DFT results

InPdTi₄C₂ (P6̄m2, no. 187) / PBEsol / compression modulus 159 GPa
NbS₂Cl₂ (C2/m, no. 12), lattice parameters set to NbSe₂Cl₂ values / r2SCAN+D3(BJ) / lowest optical-branch frequency at the BZ center (negative for an imaginary mode) 84.00 cm⁻¹
Hf₄CN₃ (I4/mmm, no. 139) / PET-OMat-S (machine-learned potential) / compression modulus 250 GPa
CdRu₂Hf (P4/mmm, no. 123) / HSE06 / mean density of states in a window of roughly ±0.2 eV centred on E_F 0.425 states/eV per atom / spin polarization near the Fermi level -17.31 % / largest local magnetic moment (spin contribution) 0.621 Bohr magnetons